Calculated properties

crystal	symmetry	case	theory	remark	result
gallium(III) arsenide	-	beryllium replacing gallium paired with a missing gallium atom (BeGa–VGa), charge -1, Cs symmetry, local vibrational mode: the highest of 3	r2SCAN	the ground state's spin is unsure	proportion of the vibrational mode's kinetic energy localised on the beryllium of the defect 0.93; proportion of the vibrational mode's kinetic energy carried by an As neighbour 2.28 Å away from the Be of the defect (greater share of 2 such neighbours) 0.03; kinetic energy distribution (KED) fraction for the more weakly contributing of 2 As atoms located 2.28 Å from the defect Be 0.03; angle between ⟨110⟩ and the displacement of the defect Be atom 1 deg
zinc(II) oxide	-	nitrogen replacing oxygen paired with sodium replacing zinc (NO–NaZn), charge +2, C1 symmetry, local vibrational mode: the highest of 2, mainly a stretch of O-N	r2SCAN	-	proportion of the vibrational mode's kinetic energy localised on the nitrogen of the defect 0.54; mode kinetic energy fraction on O at 1.26 Å from the defect's N 0.46; vibration angle of the defect's N atom with respect to the c-axis 63 deg
gallium(III) nitride	-	calcium replacing gallium paired with fluorine at an interstitial site (Ca_Ga–F_i), charge -1, C1 symmetry, local vibrational mode: the 3rd highest of 9, mostly of atoms other than the defect's F	r2SCAN	may lie within the host's longitudinal optical band	mode kinetic energy fraction on N at 2.27 Å from the defect's F 0.64; proportion of the vibrational mode's kinetic energy localised on the fluorine of the defect 0.03
MgO	Fm-3m	B on Mg's site next to Sc on Mg's site, charge +2, Cs symmetry, local vibrational mode: the 4th highest of 4	r2SCAN	-	proportion of the vibrational mode's kinetic energy localised on the boron of the defect 0.57; kinetic energy distribution (KED) fraction for the most strongly contributing of 3 O atoms located 1.41 Å from the defect B 0.08; proportion of the vibrational mode's kinetic energy carried by an O neighbour 1.41 Å away from the B of the defect (2nd greatest share of 3 such neighbours) 0.08; KE(O)/KE(mode) for O at 1.41 Å from defect B (3rd highest ratio of 3 such atoms) 0.08; angle between ⟨111⟩ and the displacement of the defect B atom 0 deg
ordered Hf0.5Zr0.5O2	Pc, no. 7	nitrogen replacing oxygen paired with strontium replacing hafnium (NO–SrHf), polar orthorhombic phase, Hf and Zr in alternate (001) planes, charge -1, at a 4-fold site of O, C1 symmetry, local vibrational mode: the only one, mainly a stretch of O-N	r2SCAN	may lie within the host's longitudinal optical band	proportion of the vibrational mode's kinetic energy localised on the nitrogen of the defect 0.44; mode kinetic energy fraction on O at 1.53 Å from the defect's N 0.42
zinc-blende InP	F-43m	Be on In's site next to P on In's site, charge -1, Cs symmetry, local vibrational mode: the 9th highest of 13 found about its light atoms, in a phonon gap	r2SCAN	further local modes may be missing; the cell may be too small	fraction of the mode's kinetic energy on a P atom 2.26 Å from the defect's Be atom (larger fraction of 2 such atoms) 0.03; lesser of the fractional contributions to the mode kinetic energy from the 2 P neighbours 2.26 Å away from the Be of the defect 0.02
hexagonal lanthanum(III) oxide	-	silicon replacing lanthanum paired with a missing oxygen atom (SiLa–VO), charge +1, at a 4-fold site of O, C1 but nearly Cs symmetry, local vibrational mode: the 3rd highest of 3, mainly a stretch of O-Si	r2SCAN	-	mode kinetic energy fraction on O at 1.73 Å from the defect's Si 0.39; proportion of the vibrational mode's kinetic energy localised on the silicon of the defect 0.35; proportion of the vibrational mode's kinetic energy carried by an O neighbour 1.71 Å away from the Si of the defect (greater share of 2 such neighbours) 0.10; kinetic energy distribution (KED) fraction for the more weakly contributing of 2 O atoms located 1.71 Å from the defect Si 0.08; vibration angle of the defect's Si atom with respect to the c-axis 28 deg
gallium(III) phosphide	-	hydrogen at an interstitial site (H_i), charge +1, C3v symmetry, local vibrational mode: the highest of 4, mainly a stretch of P-H	r2SCAN	-	proportion of the vibrational mode's kinetic energy localised on the hydrogen of the defect 0.98; kinetic energy distribution (KED) fraction for one phosphorus atom 1.42 Å from the defect's hydrogen 0.02; angle between ⟨111⟩ and the displacement of the defect H atom 0 deg
4H-carborundum	P63mc, no. 186	boron replacing silicon paired with oxygen at an interstitial site (B_Si–O_i), 4H polytype, charge 0, C1 but nearly Cs symmetry, local vibrational mode: the 3rd highest of 3	r2SCAN	may lie within the host's longitudinal optical band	kinetic energy distribution (KED) fraction for one carbon atom 1.45 Å from the defect's oxygen 0.35; proportion of the vibrational mode's kinetic energy localised on the boron of the defect 0.17; proportion of the vibrational mode's kinetic energy localised on the oxygen of the defect 0.16; fraction of the mode's kinetic energy on a C atom 1.59 Å from the defect's B atom (larger fraction of 2 such atoms) 0.11; lesser of the fractional contributions to the mode kinetic energy from the 2 C neighbours 1.59 Å away from the B of the defect 0.11
zircon-type ZrSiO4	-	fluorine replacing oxygen paired with hydrogen at an interstitial site (F_O–H_i), charge 0, C1 symmetry, local vibrational mode: the highest of 4, mainly a stretch of Si-H	r2SCAN	-	proportion of the vibrational mode's kinetic energy localised on the hydrogen of the defect 0.97; kinetic energy distribution (KED) fraction for one silicon atom 1.46 Å from the defect's hydrogen 0.03; vibration angle of the defect's H atom with respect to the c-axis 73 deg
zinc-blende Si0.5Ge0.5	-	gallium replacing silicon paired with phosphorus replacing germanium (GaSi–PGe), an ordered alloy, charge 0, C3v symmetry, local vibrational mode: the 2nd highest of 4, mainly a stretch of Ga-P, in a phonon gap	r2SCAN	-	proportion of the vibrational mode's kinetic energy localised on the phosphorus of the defect 0.51; kinetic energy distribution (KED) fraction for one gallium atom 2.44 Å from the defect's phosphorus 0.14; squared amplitude of the normalized mass-weighted eigenvector on a Si atom 2.33 Å from the defect P, largest of 3 such values 0.07; kinetic energy fraction of the mode localized on the 2nd largest contributor of the 3 Si neighbors at 2.33 Å from the defect P 0.07; kinetic energy fraction of the mode localised on the 3rd largest contributor of the 3 Si neighbours at 2.33 Å from the defect P 0.07; angle between ⟨111⟩ and the displacement of the defect P atom 0 deg
gallium(III) antimonide	-	oxygen replacing antimony (OSb), charge +1, C3v symmetry, local vibrational mode: the highest of 3, 2-fold degenerate	r2SCAN	-	proportion of the vibrational mode's kinetic energy localised on the oxygen of the defect 0.92; squared amplitude of the normalized mass-weighted eigenvector on a Ga atom 2.03 Å from the defect O, largest of 3 such values 0.02; kinetic energy fraction of the mode localized on the 2nd largest contributor of the 3 Ga neighbors at 2.03 Å from the defect O 0.02; kinetic energy fraction of the mode localised on the 3rd largest contributor of the 3 Ga neighbours at 2.03 Å from the defect O 0.02